DFT results

compound & space group & system & lab value & functional & theoretical band gap [eV] \\
\hline
Na4SeS3 & P3m1 & - & - & SOGGA11-X & 3.98 \\
ZnZrN2 & I-42d & - & - & DD-r2SCANH & 3.28 \\
V3W2Al & P4/mmm & - & - & HISS & 0.00 \\
ilmenite-type ZnTiO3 & R-3 & +1.2% biaxial strain in the (0001) plane & unstrained ZnTiO3 (R-3): band gap 3.1 eV & r2SCAN & 3.47 \\
Ga3Al3P2Sb4 & P3m1 & lattice fixed to that of Ga3Al3As2Sb4 & - & HSE06 & 0.00 \\
BaLaMg2 & P4/mmm & - & - & HSE06 & 0.00 \\
epsilon-In2S3 & - & +4.5% shear deformation between [0001] and [1-100] & unstrained In2S3 (I41/amd): band gap 1.96 eV & PBEsol & 0.47 \\
Mn3PdAs & P-4m2 & - & - & PBEsol & 0.00 \\
LaPt4Zn & P-6m2 & - & - & HSE06 & 0.00 \\
Al4La & I4/mmm & on the lattice of Mg4La & - & r2SCAN & 0.00 \\
RuB & P63/mmc & - & - & r2SCAN+rVV10 & 0.00 \\
Cd4Hg2S4TeSe & P1 & +3% biaxial strain in the (001) plane & - & SCAN & 0.33 \\
Sn3Si7 & I-4m2 & +3% uniaxial strain parallel to [110] & - & HSE06 & 0.00 \\
Ba2AgAs & Fm-3m & - & - & WC & 0.19 \\
Al2Se2S & Cm & lattice fixed to that of Ga2Se2S & - & GW (G₀W₀@r2SCAN) & 3.50 \\
CuAl3 & P-3m1 & - & - & r2SCAN & 0.00 \\